Calculated properties

According to PET-OMat-S (machine-learned potential), rhombohedral TaAlCSi (space group R3m) has a lowest optical phonon at the zone centre (negative if imaginary) of 154.2 cm⁻¹.
According to PBE, LiHF2 (space group P4/mmm) has a formation energy of -0.62 eV per atom. As measured, LiHF2 (R-3m) has a formation enthalpy of -945.3 kJ/mol (298 K).
At the PBEsol level, orthorhombic Ag2AuSn (space group Pmmn) shows a volume of 18.3 Å³ per atom.
According to PW91, rock salt titanium monocarbide (space group Fm-3m) has a density of states within about 0.2 eV of the Fermi level of 0.150 states/eV per atom.
According to GLLB-SC, tetragonal K2BaGeO4 (space group I-4) (at p = 3 GPa) has a computed band gap of 6.74 eV.
According to PBEsol, C14 Laves phase TiFe2 (space group P63/mmc) has a lattice constant a of 4.635 Å, a lattice constant c of 7.628 Å, a density of 7.469 g/cm³ and a mean distance to the nearest neighbour of 2.425 Å. Measurements on it find a = 4.797 Å (C14 (MgZn2 type), 298 K).
According to LDA, tetragonal LiCuH2 (space group I-42d) has a mean electron effective mass of 0.61 electron masses.
According to GLLB-SC, hexagonal Y3CF5 (space group P-62m) has a mean electron effective mass of 0.63 electron masses.